Calculated properties

Within LDA, MgYPd5AsP in P4mm (remark: doubtful: it includes the strain energy of another functional's geometry) is found to have a formation energy referenced to the P4/mmm phases of MgYPd5P2 and MgYPd5As2 of 2.688 meV atom⁻¹.